freestanding (101)-oriented HfO$_{2}$ thin film 12 cation layers thick, cut from the ferroelectric orthorhombic Pca2_1 phase, polar axis: c, supercell: 1×2, negative-to-positive face transfer: 1 O²⁻ per 73 Å² by r²SCAN+rVV10 (remark: not checked against measurements) => cation layer 1–2 spacing change vs. bulk (layer 1 at the positive polar face) -20.4 %, cation layer 2–3 spacing change vs. bulk (layer 1 at the positive polar face) 9.4 %, cation layer 3–4 spacing change vs. bulk (layer 1 at the positive polar face) -1.2 %, cation layer 4–5 spacing change vs. bulk (layer 1 at the positive polar face) -0.2 %, cation layer 5–6 spacing change vs. bulk (layer 1 at the positive polar face) -0.2 %, cation layer 6–7 spacing change vs. bulk (layer 1 at the positive polar face) 0.0 %
unsupported (100) nanosheet comprising 6 cationic layers of c-ZrO$_{2}$ (Fm-3m), clean surface, symmetry-constrained by r²SCAN+rVV10 (remark: this method missed its lab check; keeps its phase only while its symmetry is held) => surface relaxation of the metal-layer spacing d_1,2 compared with the bulk crystal (first layer outermost, mean of both surfaces) -2.8 %, surface relaxation of the metal-layer spacing d_2,3 compared with the bulk crystal (first layer outermost, mean of both surfaces) 1.0 %, surface relaxation of the metal-layer spacing d_3,4 compared with the bulk crystal (first layer outermost, mean of both surfaces) -0.3 %